We ran vdW-DF3-opt1 on AlInGa4P4Sb2 in C2 and found that its electron band mass is 0.06 m0.

When CaB₂ZrO₆ in R-3c is calculated with HISS+SOC, the electron band mass is 1.81 m0.

We ran LDA+U on VAlSr₂O₆ in Fm-3m (remark: doubtful) and found that its electron band mass is 1.26 m0.

When CsIBr₆ in R-3m is calculated with EV93 (remark: doubtful), the electron band mass is 0.49 m0.

We ran DFT (r2SCAN) on Sr₄H₃F₅ in P-43m and found that its electron band mass is 2.34 m0.

When half-Heusler RuZrTe is calculated with SCAN+rVV10, the electron band mass is 0.32 m0.

When KNaPb2Br6 in R3 is calculated with DFT (r2SCAN) (remark: doubtful), the electron band mass is 0.67 m0.

We ran DFT (r2SCAN) on Li2TlAlSe4 in I-4 and found that its electron band mass is 0.33 m0.

We ran hybrid DFT (HSE06) on KAsS₂ in P-3m1 and found that its electron band mass is 0.22 m0.

When CrCa₂SbO₆ in C2/m is calculated with HISS (remark: doubtful), the electron band mass is 0.79 m0.

We ran DFT (PBEsol) on Cd₆SeS₅ in P-62m and found that its electron band mass is 0.09 m0.

When Sr2ScO3H in I4mm is calculated with DFT (r2SCAN), the electron band mass is 2.21 m0.

When TlPS₂Se₂ in P1 is calculated with r2SCAN+SOC (remark: doubtful), the electron band mass is 0.44 m0.

When Na₃ClF₂ in P-3m1 is calculated with DFT (LDA), the electron band mass is 0.50 m0.

When ZrAgKF₆ in P312 is calculated with DFT (r2SCAN), the electron band mass is 0.74 m0.

When Zn2TeSe in Cm is calculated with DFT (r2SCAN), the electron band mass is 0.19 m0.

When Ba4SiGeTe8 in Pm is calculated with DFT (r2SCAN) (remark: doubtful), the electron band mass is 0.68 m0.

We ran hybrid DFT (HSE06) on CdCs₂Cl₂Br₂ in I4/mmm and found that its electron band mass is 0.45 m0.

When GaAl6Sb4As3 in R3m is calculated with DFT (PBEsol), the electron band mass is 0.08 m0.

When BiMg₄PN₆ in Cm is calculated with DFT (PBEsol), the electron band mass is 0.32 m0.

When LiTlHfF6 in P312 is calculated with DFT (PBEsol), the electron band mass is 0.96 m0.

We ran DFT (r2SCAN) on Al₂In₃P₄N in Imm2 and found that its electron band mass is 0.15 m0.

We ran BEEF-vdW on InAt3 in C2/m and found that its electron band mass is 0.22 m0.

When In₂CdGeO₆ in R-3 is calculated with DFT (LDA), the electron band mass is 0.18 m0.

When PbCaS₂ in C2/m is calculated with DFT (PBEsol) (remark: doubtful), the electron band mass is 0.53 m0.

When RbTlSiSe3 in P1 is calculated with DFT (LDA), the electron band mass is 0.61 m0.

We ran PBEsol+D3 on LaHI₂ in R3m (remark: doubtful) and found that its electron band mass is 1.04 m0.

We ran DFT (r2SCAN) on CaPbO3 in C2/m and found that its electron band mass is 0.32 m0.

We ran DFT (r2SCAN) on Mg₆Te₅S in P31m and found that its electron band mass is 0.22 m0.

When ZnBeSeTe in P3m1 is calculated with mTASK, the electron band mass is 0.21 m0.

When InAuTi in F-43m is calculated with DFT (PBEsol), the electron band mass is 0.56 m0.

When Zn₃PbSe₂Te₂ in Pm is calculated with DFT (PBEsol) (remark: doubtful), the electron band mass is 0.17 m0.